A surface Si atom (bonded to 3 Ge, and to Br of the adsorbate; 0.5 Å below the adsorbate-free surface's top heavy atom) beside reacted HBr (split into Br (on Si) and H (on Ge)) on buckled-dimer Si0.5Ge0.5(100)p(2×2) surface without adsorbates (coverage 0.82 per nm²) was studied in r²SCAN+rVV10 (remark: one random arrangement of the alloy; other products may be lower), where its d_min(Si–Ge) equals 2.39 Å, its longest Si–Ge bond equals 2.45 Å and its length of the Si-Br bond to the adsorbed species equals 2.25 Å.